formula; symmetry; case; method; remark; result
beta-Si₃N₄; P6₃/m; As_N center, 6h Wyckoff site, 3 Si neighbours, mean distance 1.74 Å; G₀W₀@r2SCAN + r2SCAN relaxation energies; "the host's gap may be too narrow; not converged with the cell's size; not checked against measurements"; "(2+/0) transition level above the valence band 1.14 eV; (0/2-) transition level above the valence band 5.41 eV"
4H-SiC; P63mc; interstitial B, 4H polytype, charge 0, spin 1/2, about Cs symmetry; r2SCAN on HSE06 geometries; this charge is never the stable one; "summed spin population Σρ(B) 0.06 electrons; summed spin population Σρ(C) 0.64 electrons; summed spin population Σρ(Si) 0.29 electrons"
aqueous-phase [Ag(C₃H₂O₄)(H₂O)₂]−; -; "roughly seesaw, singlet, ligand bound by 2 carboxyl O; ligand, in any protonation state: malonate"; ωB97M-V/SMD//B3LYP-D4 with no outer waters; -; "IAO-derived charge on the silver atom 0.75 e; intrinsic atomic orbital charge on the malonate ligand -1.79 e; mean IAO fragment charge per aquo ligand 0.02 e; max q_IAO(H) 0.432 e"
Al at the coincidence interface of Cu(001) with TiN(001); -; substituting for Cu 0.8 Å from the interface plane, one solute atom per 0.83 nm², matched at 13:9 surface cells, rotated by 33.7°, TiN strained by 1.5% and 1.5%; r²SCAN; "not checked against measurements; an idealized interface, with no sites tried inside the TiN"; segregation energy ΔE_seg from a bulk Cu substitutional site (negative if bound) -0.15 eV
reaction Ti(CH3CH(CH3)O)4(g) + 3 Al(CH3)3(g) → Al3Ti(s) + 4 CH3C(CH3)O(g) + 3 CH3CCH(g) + 19/2 H2(g); -; -; ωB97M-V with measured sublimation enthalpies and rev-vdW-DF2's formation energy of the solid; this method missed its lab check; change in enthalpy on reaction, ΔH, at 298 K 12.74 eV
amorphous Al₂O₃ with 7.2×10¹⁴ OH/cm²; -; "H2O adsorbed on a full inhibitor layer of aniline (bound by aniline + OH* → C6H6N* + H2O; 4.5 per nm²), simulation cell cross-section 1.11 nm²"; transition-state theory on rev-vdW-DF2//r2SCAN+rVV10; "r2SCAN+rVV10 missed its lab check on layers' densities and losses; one patch of a glass that a learned potential made; the slab has a lower form"; "Arrhenius desorption activation energy of the intact molecule at 250 °C 0.76 eV; log10 of the molecular desorption rate constant in s⁻¹ at 150 °C 7.8; log10 of the molecular desorption rate constant in s⁻¹ at 250 °C 9.6; log10 of the molecular desorption rate constant in s⁻¹ at 350 °C 10.7; log10 of the molecular desorption rate constant in s⁻¹ at 450 °C 11.6"
Ir/Ir(111), single adatom at an A-type step with alternating Ir and Ru edge atoms; -; -; GGA-PBEsol; the added element's arrangement is assumed; E(step foot) − E(terrace) -1.607 eV
HfO₂ on InGa₃Zn₂O₈ (both amorphous); -; "C on O's site with added H (charge +3; 0.7 Å into the amorphous InGa3Zn2O8 from the interface; nearest its centre are C at 0.5 Å, H at 0.5 Å and O at 1.6 Å) in a stack"; PBEsol on HSE06 geometries; "atoms' shifts narrowly missed their lab check; one small model of the interface; includes a wider rearrangement of the stack; atoms move off their sites; a lower structure may be missing"; "defect-induced O 1s BE shift in the initial-state approximation (one atom, 1.6 Å from the defect center) 1.51 eV; defect-induced O 1s BE shift in the initial-state approximation (one atom, 1.7 Å from the defect center) 1.36 eV; defect-induced Ga 2p BE shift in the initial-state approximation (one atom, 2.2 Å from the defect center) 0.42 eV; defect-induced Zn 2p BE shift in the initial-state approximation (one atom, 2.7 Å from the defect center) 0.51 eV; defect-induced O 1s BE shift in the initial-state approximation (one atom, 2.7 Å from the defect center) 0.22 eV; defect-induced Hf 4f BE shift in the initial-state approximation (one atom, 3.0 Å from the defect center) 0.64 eV"
MgAl₂; I4₁/amd; -; PBEsol + Boltzmann transport; the same calculation in r2SCAN missed its lab check; "electron mean free path λ along a at 295 K, from the ρλ product and the phonon-limited resistivity 13.1 nm; phonon-limited electron mean free path at 295 K along the c axis, calculated as ρλ divided by the phonon-limited resistivity 12.7 nm; current-weighted average electronic mean free path in the a direction at 295 K 13.8 nm; current-weighted electron MFP along c at 295 K 13.6 nm"
β-ZrF₄(-111) slab; -; reaction Zr(acac)3* + F* → Zr vacancy + ZrF(acac)3(g) at a top Zr atom (originally bonded to 6 F), 1.80 nm^2 surface supercell; rev-vdW-DF2//r2SCAN+rVV10; not checked against measurements; energy to desorb the etch product 2.20 eV
gas-phase reaction SiCl3N(C(CH3)(NCH(CH3)2))(CH(CH3)2) → SiCl3N(C(CH3)(NCH(CH3)2))(CHCH3) + CH3; -; -; CCSD(T)//PBE0-D3(BJ); not checked against measurements; reaction enthalpy at 298 K 324.7 kJ mol⁻¹
low-density a-InGaZnO₄ model with ρ = 5.53 g·cm⁻³; -; "O atom (bonded to 1 In, 1 Ga and 1 Zn; 2.79 Å from the defect) at an O vacancy holding one H (charge -1; as H on metal; the missing O was bonded to 4 In; nearest metals In at 1.9 Å, In at 2.0 Å, In at 2.5 Å, In at 2.7 Å and Ga at 3.6 Å)"; HSE06 on r2SCAN geometries; "such values missed their lab check; a learned potential made the glass; metals trap two of the electrons, and in HSE06 such forms are almost never as stable as charge +1; includes a lasting rearrangement of the glass"; ¹⁷O quadrupole coupling constant (C_Q) 5.16 MHz
the aqueous cleavage of the Si-N bond of SiH(OH)2-NHSiH3 (a cluster model of silicon nitride) by water (helped by H3PO4); -; 3 further explicit waters, etchant at 1 mol/L, associative path; ωB97M-V/C-PCM//B3LYP-D4; "this method missed its lab check; the change with temperature is unreliable; ωB97M-V's Si-N barriers are far below those from measured etch rates"; "log10 of the reaction rate per bond in 1/s from the Eyring equation at 80 °C with 1 M etchant 4.3; log10 of the reaction rate per bond in 1/s from the Eyring equation at 160 °C with 1 M etchant 3.9"
Si₃H₈ adsorbate on the silicon-terminated (111) face of TiSi₂ in the C54 structure; -; -; RPBE//rev-vdW-DF2; "the same calculation in rev-vdW-DF2 missed its lab check; some starts fell apart, so it may be short-lived"; "ΔE_ads (negative for stable adsorption) 0.42 eV; formation energy w.r.t. SiH₄(g) + H₂(g) 0.63 eV"
amorphous mixed oxide of indium, gallium and zinc in the atomic proportions 1:4:1; -; "Ga atom (bonded to 4 O; 3.90 Å from the defect) at interstitial H (charge -1; as H on metal; nearest metals Ga at 1.5 Å, Zn at 1.7 Å, Ga at 2.9 Å, Ga at 3.3 Å and Ga at 3.4 Å)"; r²SCAN; "not checked against measurements; a learned potential made the glass; usually not the lowest form at this charge; without the cell's charged background, about 0.2 eV higher per unit of positive charge; with the core hole its sign may differ"; "ΔEB(Ga 1s, initial state) with respect to the pristine-film Ga average 0.20 eV; Ga 1s binding energy shift in the initial-state approximation, relative to the same atom without the defect 0.05 eV"
Ta₂Se₈I; I422; geometry optimized at the r²SCAN level; r2SCAN + spin-orbit coupling; without dispersion, so weakly bound layers or chains may lie too far apart; "ρ₀λ product along a (constant mean free path approximation) 3240 ×10⁻¹⁶ Ω m²; ρλ along the c axis at constant λ 43.6 ×10⁻¹⁶ Ω m²; ρ×λ figure of merit (constant mean free path, from the isotropic average of the conductivity tensor) 127 ×10⁻¹⁶ Ω m²"
amorphous mixed oxide of indium, gallium and zinc in the atomic proportions 1:1:2; -; "Ga atom (neighbours O at 1.85, 1.88 and 1.90 Å; nearest metal Ga at 3.14 Å; 1.73 Å from the defect) with the most spin in its sphere at an O vacancy (charge +1; the missing O was bonded to 2 Ga and 1 Zn; nearest metals Ga at 1.7 Å, Ga at 2.2 Å, Ga at 3.1 Å, Zn at 3.3 Å and Zn at 3.4 Å)"; r²SCAN; "a learned potential made the glass; this form is never the stable one in HSE06"; "Ns↑ − Ns↓ in the atom's PAW sphere 0.077 electrons; spin-up minus spin-down p occupancy of the atom's PAW sphere 0.074 electrons; d-projected spin population within the atomic PAW sphere 0.009 electrons"
2H-WSe₂; -; Oᵢ center, under the most favourable growth conditions for the dopant, Δμ_O = -2.5 eV relative to the elemental phase; r2SCAN+rVV10 with HSE06 band edges; "a lower state may be missing; not checked against measurements"; "defect formation energy at the valence band maximum (q = 0) 2.15 eV; formation energy with the Fermi level at midgap 2.15 eV"
initially unpassivated, dimerized germanium (100) in the buckled p(2×2) structure, after taking up 6.3 HF per nm² by adsorption; -; 1.28 nm^2 surface supercell; RPBE//r2SCAN+rVV10; "a rebuilt layer, which a real surface needn't reach; r2SCAN+rVV10 missed its lab check on level shifts"; vacuum level shift relative to the unmodified surface, referenced to the electrostatic potential deep in the slab 0.89 eV
addition reaction MoO₂I₂ + SiH₄ → MoO(SiH₃)(OH)I₂ in the gas phase; -; -; transition-state theory with Eckart tunneling on ωB97M-V//ωB97X-D3(BJ); "not checked against measurements; may be far slower at low pressure"; "log₁₀ of the rate coefficient in cm³ molecule⁻¹ s⁻¹ at 100 °C in the high-pressure limit -37.3; log₁₀ of the rate coefficient in cm³ molecule⁻¹ s⁻¹ at 200 °C in the high-pressure limit -32.3; log₁₀ of the rate coefficient in cm³ molecule⁻¹ s⁻¹ at 300 °C in the high-pressure limit -29.0; log₁₀ of the rate coefficient in cm³ molecule⁻¹ s⁻¹ at 400 °C in the high-pressure limit -26.6"
dissociative attachment process e + WH₂Cl → Cl + WH₂⁻ in the gas phase; -; -; ωB97M-V//ωB97X-D3(BJ); not checked against measurements; 0 K thermochemical limit for the reaction 3.78 eV
wz-AlN:Zn,Si with 16.7% Zn and 16.7% Si as percentages of all cation sites; -; (0001) growth plane, +1% biaxial strain, one quasi-random Al₃₂Zn₈Si₈N₄₈ simulation cell, free of domain walls; LDA; the same calculation in r2SCAN+rVV10 missed its lab check; substrate-clamped piezoelectric constant d33,f in the out-of-plane direction 4.24 pm/V
amorphous In-Zn oxide (In:Zn = 1:3); -; "O atom (bonded to 1 In and 3 Zn; 2.76 Å from the defect) at an O vacancy holding two H (charge +2; as one H on metal and a hydroxyl; the missing O was bonded to 2 In and 2 Zn; nearest metals Zn at 1.8 Å, Zn at 2.3 Å, In at 2.5 Å, In at 2.6 Å and Zn at 2.8 Å)"; HSE06 on r2SCAN geometries; "such values missed their lab check; a learned potential made the glass; the sign means little, as η is near 1"; ¹⁷O quadrupole coupling constant (C_Q) -1.06 MHz
gaseous In(OAc)2; -; name: bis(acetato)indium; binary-encounter-Bethe (BEB) theory on Hartree-Fock orbitals with an ωB97M-V threshold; not checked against measurements; "Maxwellian EII rate coefficient at kT_e = 2 eV 3e-16 m³/s; Maxwellian EII rate coefficient at kT_e = 3 eV 2.3e-15 m³/s; Maxwellian EII rate coefficient at kT_e = 5 eV 1.6e-14 m³/s; Maxwellian EII rate coefficient at kT_e = 10 eV 9.3e-14 m³/s"
SnCl₄ adsorbate on a clean TiO₂(101) substrate (anatase phase); -; adsorbed without dissociation, 0.86/nm²; RPBE-D3//r2SCAN+rVV10; not checked against measurements; binding energy to the surface (negative if bound) -1.03 eV
a Si vacancy near the interface of pseudomorphic Si0.5Ge0.5 on Si(001); -; 0.7 Å into the Si from interface 1, at a site bonded to 1 Ge + 3 Si; HSE06; "one site in one model; one charge is only metastable; a nearby site is lower; a lower state of another sort isn't counted; this method missed its lab check"; "(+1/0) charge transition level above the VBM of Si₀.₅Ge₀.₅ -0.31 eV; (+1/0) charge transition level below the CBM of Si₀.₅Ge₀.₅ 1.04 eV; +1/0 CTL with respect to the VBM of Si 0.21 eV; trap depth below the Si conduction band, +1/0 transition 0.92 eV"
bare W(100) slab; -; one impact of a neutral 15 eV He atom, projectile launched perpendicular to the surface, aimed to miss one top-layer tungsten atom by 1.87 Å and another by 1.94 Å, 0 K target, depths taken from the highest host atom, negative above it; r2SCAN molecular dynamics; one trajectory, not a mean; increase in potential energy at t = 79.4 fs 0.83 eV
the gas-phase dissociation ZrMe → Zr + CH3; -; -; PBE0-D3(BJ)//ωB97X-D3(BJ); "not checked against measurements; a ground state's spin is unsure; an atom's spin-orbit lowering may be too small"; bond dissociation energy D_0 2.74 eV
thermal ALD of Mo on Mo(110) from Mo(PhEt)2, then H2O2; -; doses: 10 Pa for 2 s then 100 Pa for 10 s, with 5 s purges, PhEt: ethylbenzene; a mean-field microkinetic model on rev-vdW-DF2 (worse than guessing on published processes); "this model missed its lab check; the model has no sink for the precursor's carbon, so any that stays limits growth; saturation is unsure, as dense layers rebuild the surface; rests on which adsorbates are assumed to crowd each other; the precursor may go on decomposing, so the real window may end far lower; the film may be impure"; bottom of the ALD process temperature window, scan of 50–400 °C 375 °C
amorphous In-Ga-Zn oxide (In:Ga:Zn = 4:2:3); -; "O atom (bonded to 1 In and 2 Ga; 3.44 Å from the defect) at interstitial H (charge -1; as H on metal; nearest metals In at 1.9 Å, In at 1.9 Å, Zn at 3.5 Å, Zn at 3.5 Å and In at 3.6 Å)"; r²SCAN; "not checked against measurements; a learned potential made the glass; usually not the lowest form at this charge; includes a lasting rearrangement of the glass; without the cell's charged background, about 0.2 eV higher per unit of positive charge; with the core hole its sign may differ"; "ΔEB(O 1s, initial state) with respect to the pristine-film O average 0.31 eV; O 1s binding energy shift in the initial-state approximation, relative to the same atom without the defect 0.11 eV"
α-cristobalite SiO2(101) with 2.4 OSiMe3 and 2.4 OH per nm²; -; "band of the rock of CH3 bonded to Si (mixed with the bend of OH bonded to Si; antisymmetric Si-C stretch of CH3 bonded to Si; the highest in wavenumber of 3 such; 14 modes per cell), 1.6 nm² cell"; GGA-PBEsol; "such values missed their lab check in r2SCAN+rVV10; one of several forms of this termination"; intensity-weighted harmonic frequency ΣI_iω_i/ΣI_i 832 1/cm
zinc-blende GaSb; F-43m; F on Sb's site, neutral, F relaxed off the site, like an interstitial beside a vacancy, 1e20 defects/cm³; PBEsol (partly with r2SCAN force constants) + T-matrix and Boltzmann transport; "the same calculation in r2SCAN missed its lab check; from a small supercell, whose images affect the defect strongly; the host's gap nearly or wholly closes in this functional; sensitive to a small gap between the defect's levels"; "κ_lat at 300 K with boundary scattering (L = 20 nm) 2.52 W/(m K); κ_lat at 300 K with boundary scattering (L = 100 nm) 4.09 W/(m K); κ_lat at 300 K with boundary scattering (L = 1000 nm) 6.51 W/(m K)"